| Compound | System | Theory | Remark | Mean bond length around Mo [Å] |
|---|---|---|---|---|
| Ba+Mo co-substituted HfO2 with the tetragonal P42/nmc structure (cation-site fractions: 6.25% Ba, 6.25% Mo) | zero pressure, one Hf28Ba2Mo2O64 SQS | r2SCAN+rVV10 | the tetragonal cell is distorted, and is tetragonal only on average | 1.814 |